Simulation summary

According to DD-r2SCAN, Pt on Ti's site in rutile TiO2 (P42/mnm) (net spin 1 μB at charge -1 and 0 μB at charge -2) (remark: the spin is unsure; depends on the cell's size) has a double acceptor level (-/2-) above Ev of 3.11 eV and a double acceptor level (-/2-) below Ec of 0.36 eV.

At the HSE06 + a hydrogenic model with r2SCAN's band mass level, a Si-for-Al substitution in AlGa₃P₄ (P4̄3m) (chemically ordered alloy) (remark: this method missed its lab check) shows a donor level (+/0) above Ev of 2.25 eV and a donor level (+/0) below Ec of 0.04 eV.

At the r²SCAN level, an Ir atom inserted into amorphous TiSi₂O₆ (average of the lowest-energy sites of the cells) (remark: not checked against measurements; a learned potential made the glass) shows a triple donor level (3+/2+) above Ev of 0.79 eV, a double donor level (2+/+) above Ev of 1.45 eV, a donor level (+/0) above Ev of 2.24 eV and an acceptor level (0/-) above Ev of 3.01 eV.

According to r²SCAN, a B-for-Si substitution in sinoite (Si₂N₂O) (μ_tot(q = 0) = 1 μB, μ_tot(q = -1) = 0 μB) (remark: this method missed its lab check) has an acceptor level (0/-) above Ev of 0.61 eV and an acceptor level (0/-) below Ec of 5.02 eV.

According to HSE06, Hf on Al's site next to a vacancy of O in theta-Al2O3 (C2/m) (in its lowest form at each charge) (remark: not checked against measurements) has an acceptor level (0/-) above Ev of 5.65 eV, a d(ET − EV)/dp, 0/-1 level of 10 meV/GPa and a rate of change with pressure of EC − ET for the (0/-1) level of 35 meV/GPa.

At the HSE06 level, a Fe interstitial in cubic CeO₂ (remark: a lower state may be missing; less sure for a partly filled d or f shell; r2SCAN misplaces the host's 4f levels; a charge may not be stable; the host's gap may be too narrow; this method missed its lab check) shows a transition level (5+/4+) above Ev of 0.57 eV, a transition level (5+/4+) below Ec of 3.06 eV, a transition level (4+/3+) above Ev of 0.67 eV and a transition level (4+/3+) below Ec of 2.95 eV.

At the HISS level, interstitial O in rock salt MgO (μ_tot(q = 0) = 0 μB, μ_tot(q = -1) = 1 μB) (remark: one charge is never the lowest (negative U); this method missed its lab check) shows an acceptor level (0/-) above Ev of 5.92 eV and an acceptor level (0/-) below Ec of 1.89 eV.

At the r²SCAN level, an oxygen–zirconium divacancy in ZrHfO₄ (Pc) (O site, 1 Hf + 2 Zr neighbours at a mean 2.11 Å, net moment 0 μB at charge 0 and 1 μB at charge -1) (remark: one charge is never the lowest (negative U); this method missed its lab check) shows an acceptor level (0/-) above Ev of 0.65 eV and an acceptor level (0/-) below Ec of 3.82 eV.